First-principles data

We ran transition-state theory on optB88-vdW//r2SCAN+rVV10 (no better than guessing on published processes) on the initial uptake of bis(cyclopentadienyl)dimethylhafnium after the inhibitor acetic acid (100 Pa; a layer with a one-molecule gap in each cell wherever it stays) on uncovered W(110) vs. NH₂/NH-terminated amorphous Si₃N₄ (4.3 and 4.3 per nm² respectively) (partial pressure of the precursor: 10 Pa) (remark: r2SCAN+rVV10 missed its lab check on sticking probabilities; first steps on ideal surfaces, not a film's selectivity; one patch of a glass that a learned potential made; the slab has a lower form; this approach missed its lab check on selectivity; uptake on Si3N4 may be too low; uptake on W(110) may be too low) and found that its log10 of the uptake rate on W(110) over that on Si3N4 (150 °C) is -32.9, its log10 of the uptake rate on W(110) over that on Si3N4 (250 °C) is -26.8 and its log10 of the uptake rate on W(110) over that on Si3N4 (350 °C) is -22.6.